sinoite (Si2N2O), nearest-neighbor O_N–B_Si pair, charge +1, spin 1/2, about C1 symmetry, nucleus: N with 1 B at 1.55 Å and 2 Si at 1.82 to 1.84 Å, with the most spin by PBEsol on HSE06 geometries -> ¹⁴N Fermi contact hyperfine constant 12.6 MHz, axial part b of the ¹⁴N hyperfine interaction (A∥ = a_iso + 2b) 21.2 MHz, ¹⁴N nuclear quadrupole coupling constant 0.61 MHz, atomic spin population (Voronoi partitioning) 0.445 electrons
wurtzite AlN, Mn_Al defect, charge -1, spin 5/2, about C3v symmetry, nucleus: N with 4 Al at 1.89 to 1.90 Å, 3.09 Å from the atom with the most spin by r2SCAN on HSE06 geometries (remark: in a test radical the isotropic part was over 25% off the all-electron value) -> ¹⁴N Fermi contact hyperfine constant 1.14 MHz, axial part b of the ¹⁴N hyperfine interaction (A∥ = a_iso + 2b) 0.30 MHz
c-BN, nearest-neighbor H_i–Si_B pair, charge +1, spin 1/2, about C3v symmetry, nucleus: N with 4 B at 1.57 Å, 3.16 Å from the atom with the most spin, mean of 3 alike by HSE06 hybrid DFT (remark: this charge is never the stable one) -> ¹⁴N Fermi contact hyperfine constant 4.53 MHz, axial part b of the ¹⁴N hyperfine interaction (A∥ = a_iso + 2b) 0.18 MHz, ¹⁴N nuclear quadrupole coupling constant 0.24 MHz, η_EFG 0.38, atomic spin population (Voronoi partitioning) 0.002 electrons, integrated s spin density inside the atomic PAW sphere 0.001 electrons
wurtzite GaN (P63mc), As on N's site next to Mg on Ga's site, charge 0, spin 1/2, about C3v symmetry, nucleus: N with 3 Ga at 1.91 to 1.93 Å and 1 Mg at 2.00 Å, 3.24 Å from the atom with the most spin, mean of 3 alike by DD-PBE0 on HSE06 geometries -> ¹⁴N Fermi contact hyperfine constant 7.03 MHz, axial part b of the ¹⁴N hyperfine interaction (A∥ = a_iso + 2b) 3.47 MHz, ¹⁴N nuclear quadrupole coupling constant -1.85 MHz, atomic spin population (Voronoi partitioning) 0.066 electrons
β-Si3N4, Pd_Si defect, charge -1, spin 3/2, about Cs symmetry, nucleus: N with 2 Si at 1.66 to 1.67 Å and 1 Pd at 2.01 Å, 2.01 Å from the atom with the most spin, mean of 2 alike by PBEsol on HSE06 geometries (remark: the ground state is unsure) -> ¹⁴N Fermi contact hyperfine constant 7.88 MHz, axial part b of the ¹⁴N hyperfine interaction (A∥ = a_iso + 2b) 2.83 MHz, ¹⁴N nuclear quadrupole coupling constant -1.93 MHz, atomic spin population (Voronoi partitioning) 0.253 electrons